Calculated properties

* AgAu₂Pd₅ in No. 55: EV93 N(E) within ~0.4 eV of EF 1.071 states/eV per atom
* Co2Pt, (110) film, about 7 Å thick ({100} on the underlying cubic axes), with Fe for the outermost Co: AM05 workfunction 4.63 eV
* Al₄NiCo₂ in No. 160, (112̄0) surface, 5.4-Å-thick slab: AM05 net magnetic moment μ 0.26 Bohr magnetons per atom
* CuMoTiHf in No. 99, (110) surface, 6.9-Å-thick slab: r2SCAN meta-GGA N(E) within ~0.2 eV of EF 0.989 states/eV per atom